DFT results

bare TiN(100) surface, reaction CH3O3S* → CH3O2S* + O* at a full inhibitor layer of methanesulfonic acid (bound by MeSO3H → CH3SO3* + ½ H2; 5.6 per nm²), 1.78 nm² supercell; RPBE//r²SCAN+rVV10 (remark: r2SCAN+rVV10 missed its lab check on layers' densities and losses); activation energy (E_act) 1.75 eV
amorphous SiO2 surface with an OH density of 4.1 nm⁻², reaction O-[C3H9Si]* + Co(iPr-amd)2 → O-Co(iPr-amd)* + [C3H9Si]iPr-amd (Co(iPr-amd)2 = bis(N,N'-diisopropylacetamidinato)cobalt) at a full inhibitor layer of (dimethylamino)trimethylsilane (bound by SiMe3(NMe2) + H* → SiC3H9* + C2H7N; 2.8 per nm²), less one molecule per cell,, 1.45 nm² supercell; ωB97M-V//r²SCAN+rVV10 (remark: not checked against measurements; one patch of a glass that a learned potential made; the slab has a lower form); reaction energy from the separated reactants to the adsorbed products 1.15 eV